Simulation summary

monoclinic intermetallic RhPt₂Al₄ (C2/m)
functional: vdW-DF-C09
mean density of states in a window of roughly ±0.4 eV centred on EF: 0.184 states/eV per atom

rhombohedral P₄N₃Cl₁₁ (R3), Si on the N site, site fraction 1/6
functional: r2SCAN
cell spin magnetic moment: 1 Bohr magnetons
maximum local spin moment: 0.282 Bohr magnetons

rhombohedral Ga₂Al₃N₃P₂ (R3m), Mg on the Al site (next to 1 N), site fraction 1/12
functional: MS1
mean density of states in a window of roughly ±0.4 eV centred on EF: 0.086 states/eV per atom

tetragonal La₂NiAu₃Ge₄ (lanthanum nickel gold germanide) (P4̄m2), neutral Ge monovacancy (site 2 of 3), 30-atom cell, μi = μi(pure element)
functional: AM05
remark: doubtful: it includes the strain energy of another functional's geometry
E_form: 0.9 eV

TiSnPtSe6 (P312), sheet, 2 layers
functional: HSE06
calculated energy gap: 1.1 eV

Ba2PtSi (Amm2)
functional: HSE06
remark: doubtful
average vF: 3.509 10⁵ m/s

Y2Fe3Al (P63/mmc), (10-10) surface, 8.9 Å film
functional: vdW-DF2
remark: doubtful: it includes the strain energy of another functional's geometry
surface energy γ: 1.2 J/m^2

hexagonal Cr₃N (chromium nitride) (P6₃22), (112̄0) facet, 11.5 Å thin film
functional: r2SCAN
electron work function: 3.6 eV

MgHgCu8P4 (C2/m)
functional: PET-OMAD-S (machine-learned potential)
average volume per atom: 14 Å³ per atom

orthorhombic Ti₂VO₆ (titanium vanadium oxide) (Pnnm)
functional: PBEsol+DMFT
long-time d-shell moment in the paramagnet (maximum over sites): 0.964 Bohr magnetons
maximum equal-time d-shell moment: 1.550 Bohr magnetons

triclinic Cu₄In₂Al₂S₆TeSe (P1)
functional: rVV10
remark: doubtful: it includes the strain energy of another functional's geometry
heat of formation: -0.6 eV per atom

Ta4CdRh11 (Amm2), close pair
functional: TM
remark: doubtful: it includes the strain energy of another functional's geometry
pair interaction energy E_int (negative values indicate attraction): -0.221 eV

intermetallic Ta₂NbRu₂Cu, (110)-oriented film, ~8 Å thick, outermost Ru replaced by Ir
functional: PBEsol
mean NN distance: 2.578 Å
distance between the outermost atomic planes: 6.953 Å
minimum distance d_min from a substitution site to any atom in the rest of the slab: 2.527 Å

tetragonal intermetallic CoPd₂Ni₉ (P4/mmm), neutral Ni monovacancy (site 2 of 4), 48-atom cell, μi = μi(pure element)
functional: PET-OMat-S (machine-learned potential)
E_form: 1.2 eV

monoclinic Zr₄N₅ (zirconium nitride) (C2/m), (001) facet, 20.4 Å thin film
functional: r2SCAN
mean density of states in a window of roughly ±0.2 eV centred on EF: 0.193 states/eV per atom

two-layer pseudowollastonite (CaSiO₃) (C2/c), Nb on the Si site (site 1 of 2), site fraction 1/6
functional: HSE06
remark: doubtful: two programs disagree under PBEsol
maximum local spin moment: 0.457 Bohr magnetons

SrCa3Cu2Sb2 (P-4m2)
functional: PBEsol
modulus of rigidity (Hill average): 25.59 GPa
Hill-averaged Young's modulus: 64.14 GPa
frequency of the highest optical mode at Γ in the computed cell: 201.9 cm^-1
Sr₂CuSb–Ca₂CuSb mixing energy (Fm3̄m endmembers as reference): 7.834 meV atom⁻¹
Poisson's ratio from the Hill-averaged bulk and shear moduli: 0.253
vL (polycrystal): 4.072 km s⁻¹

orthorhombic Sr₄IrRuO₈ (strontium iridium ruthenium oxide) (Cmmm)
functional: r2SCAN
mean interatomic distance between iridium and its 6 nearest neighbouring atoms: 2.005 Å

rhombohedral intermetallic Zr₂ZnGa₃ (R3̄m), Y on the Zr site, site fraction 1/8
functional: HSE06
mean density of states in a window of roughly ±0.4 eV centred on EF: 0.378 states/eV per atom

monoclinic Ca₂W₂N₅ (calcium tungsten nitride) (C2/m), (001) facet, 5.7 Å thin film
functional: optB88-vdW
electron work function: 2.8 eV

monoclinic KMnF₄ (potassium manganese fluoride) (P2₁/c), neutral O interstitial, 24-atom supercell
functional: PBEsol+U
cell spin magnetic moment: 16 Bohr magnetons
maximum local spin moment: 3.852 Bohr magnetons

orthorhombic BaRh₃Ge₂ (barium rhodium germanide) (Imma), As on the Ge site, site fraction 1/12
functional: r2SCAN
lattice parameter a: 7.298 Å
b-axis lattice constant: 10.19 Å
cell length c: 5.873 Å
average bond length at the dopant site (6 nearest neighbors): 2.485 Å
relative change in volume per atom: 0.117 %

triclinic ordered GaAs₀.₅Sb₀.₅ (P1), Sn on the Ga site (site 4 of 4), site fraction 1/16
functional: r²SCAN+D3(BJ)-ATM+SOC
remark: doubtful: it includes the strain energy of another functional's geometry
ΔE_sub: 1.3 eV

PdAgF4 (P21/c)
functional: PBEsol
modulus of rigidity (Hill average): 15.54 GPa
Hill-averaged Young's modulus: 43.43 GPa
Poisson's ratio from the Hill-averaged bulk and shear moduli: 0.397
vL (polycrystal): 4.034 km s⁻¹
transverse acoustic velocity vT in polycrystalline form: 1.666 km s⁻¹
Debye temperature (elastic): 231.0 K